{"formula": "alpha-BaZn2As2", "xc": "r2SCAN", "highest polar longitudinal frequency [cm-1]": 229}
{"formula": "rhombohedral La1 O12 Sb5", "sg": "R-3m", "xc": "r2SCAN", "highest polar longitudinal frequency [cm-1]": 812}
{"formula": "hexagonal Ba1 C1 Co1 F2 O3", "sg": "P6_3", "xc": "r2SCAN+U and HSE06", "highest polar longitudinal frequency [cm-1]": 1545}
{"formula": "orthorhombic Cd2 Cl1 H3 O3", "sg": "Pnma", "xc": "r2SCAN", "highest polar longitudinal frequency [cm-1]": 3765}
{"formula": "monoclinic Ba1 N10 Si7", "sg": "Pc", "xc": "r2SCAN", "highest polar longitudinal frequency [cm-1]": 1227}
{"formula": "hexagonal O13 Sr5 V3", "sg": "P6_3/m", "xc": "r2SCAN and HSE06", "highest polar longitudinal frequency [cm-1]": 916}
{"formula": "cubic Al1 Ga3 Sb4", "sg": "P-43m", "xc": "r2SCAN and r2SCAN+rVV10", "highest polar longitudinal frequency [cm-1]": 324}
{"formula": "orthorhombic Ca1 Mn1 Sr1 Te3", "sg": "Cmcm", "xc": "r2SCAN+rVV10 and PBEsol+U", "highest polar longitudinal frequency [cm-1]": 226}
{"formula": "double perovskite Sr2InSbO6", "xc": "r2SCAN", "highest polar longitudinal frequency [cm-1]": 726}
{"formula": "monoclinic Mg(NO3)2·2H2O", "sg": "P2_1/c", "xc": "r2SCAN and r2SCAN+rVV10", "highest polar longitudinal frequency [cm-1]": 3693}
{"formula": "monoclinic Ba2MgSi2O7", "xc": "r2SCAN", "highest polar longitudinal frequency [cm-1]": 1054}
{"formula": "SrLaMnTaO6", "sg": "Pc", "xc": "r2SCAN+U and HSE06", "highest polar longitudinal frequency [cm-1]": 759}
{"formula": "orthorhombic Ca3 Mo1 N3", "sg": "Cmcm", "xc": "r2SCAN+U and PBEsol+U", "highest polar longitudinal frequency [cm-1]": 774}
{"formula": "double perovskite Ca2AlTaO6", "xc": "r2SCAN", "highest polar longitudinal frequency [cm-1]": 793}
{"formula": "rhombohedral Au1 F6 Rb1", "sg": "R-3", "xc": "r2SCAN", "highest polar longitudinal frequency [cm-1]": 658}
{"formula": "α-Pb3V2O8", "xc": "r2SCAN", "highest polar longitudinal frequency [cm-1]": 901}
{"formula": "NaSrP3O9", "sg": "P-1", "xc": "r2SCAN", "highest polar longitudinal frequency [cm-1]": 1334}
{"formula": "trigonal K1 Mo2 O8 Sc1", "sg": "P-3m1", "xc": "r2SCAN", "highest polar longitudinal frequency [cm-1]": 976}
{"formula": "orthorhombic Pd3 Rb2 S4", "sg": "Fmmm", "xc": "r2SCAN", "highest polar longitudinal frequency [cm-1]": 313}
{"formula": "monoclinic S4 Sn1 Y2", "sg": "C2/m", "xc": "r2SCAN and r2SCAN+rVV10", "highest polar longitudinal frequency [cm-1]": 341}
{"formula": "orthorhombic Ag1 Na3 S2", "sg": "Ibam", "xc": "r2SCAN", "highest polar longitudinal frequency [cm-1]": 339}
{"formula": "Cd2TeSe", "sg": "I-42d", "xc": "r2SCAN and r2SCAN+rVV10", "highest polar longitudinal frequency [cm-1]": 197, "measured": "CdSe0.5Te0.5 (alloy, wurtzite, P63mc): zone-centre LO phonon = 194 cm⁻¹ (single crystal, 300 K, CdSe-like mode, average of A1 and E1, far-infrared reflectivity)"}
{"formula": "perovskite RbPdF3", "xc": "r2SCAN and HSE06", "highest polar longitudinal frequency [cm-1]": 504}
{"formula": "monoclinic C1 K1 N1 Se1", "sg": "P2_1/c", "xc": "r2SCAN and r2SCAN+rVV10", "highest polar longitudinal frequency [cm-1]": 2116}